a-SiO₂ with an OH site density of 4.1 sites/nm², reaction O-[C3H9Si]* + Ru(EtCp)2 → O-Ru(EtCp)* + [C3H9Si]EtCp (Ru(EtCp)2 = bis(ethylcyclopentadienyl)ruthenium) at a full inhibitor layer of (diethylamino)trimethylsilane (bound by SiMe3(NEt2) + H* → SiC3H9* + C4H11N; 2.8 per nm²), lateral cell area: 1.45 nm² by r²SCAN+rVV10 (remark: not checked against measurements; a structure isn't fully relaxed; from a constrained structure, not a true saddle; one patch of a glass that a learned potential made; the slab has a lower form) => energy of the transition state with respect to the separated reactants 2.21 eV, barrier height measured from the adsorbed state 2.83 eV